{"compound": "interstitially dissolved oxygen just under the stepped (211) face of rhodium", "system": "1.4 O atoms/nm², most stable site up to 2.15 Å deep", "method": "RPBE on rescaled rev-vdW-DF2 geometries", "remark": "the same calculation in rev-vdW-DF2 missed its lab check on pure metals", "absorption energy (O taken from gaseous H2O minus H2, negative if exothermic) [eV]": 2.74, "energy relative to O on the surface [eV]": 2.48}
{"compound": "O at a subsurface interstitial site of the Si/Ti-terminated TiSi(210) surface", "system": "axes b < c < a, 1.0 O atoms/nm², most stable site 2.15 to 4.3 Å deep", "method": "r2SCAN+rVV10 on rescaled rev-vdW-DF2 geometries", "remark": "the same calculation in rev-vdW-DF2 missed its lab check on pure metals", "absorption energy (O taken from gaseous H2O minus H2, negative if exothermic) [eV]": 0.71, "energy relative to O on the surface [eV]": 2.39}